DFT results

[HSE06 hybrid DFT] monoclinic hafnium(IV) oxide, tungsten dopant on a hafnium site paired with a hafnium vacancy, charge -3, spin 1/2, about C1 symmetry, nucleus: Hf with 7 O at 2.04 to 2.23 Å, 3.44 Å from the atom with the most spin (remark: hardly checked against measurements for such a metal; the isotropic part lacks core polarization): smallest-magnitude principal value of the ¹⁷⁷Hf hyperfine tensor = 12.9 MHz, ¹⁷⁷Hf HFC principal value A_ii (second largest in magnitude) = 13.3 MHz, principal component of A(¹⁷⁷Hf) with the largest absolute value = 14.3 MHz